A surface Zn atom (bonded to 3 O, and to Cl of the adsorbate; 0.1 Å above the adsorbate-free surface's top heavy atom) beside reacted SiMe3Cl (split into C3H9Si (on O) and Cl (on Zn)) on bare wurtzite ZnO(10-10) (coverage 0.75 per nm²) was studied in HSE06 ΔSCF on r2SCAN+rVV10 geometries (remark: its lab check passed, but had no case like this; other products may be lower), where its EB(Zn 2p3/2) − EB(substrate Zn 2p3/2) equals 1.06 eV.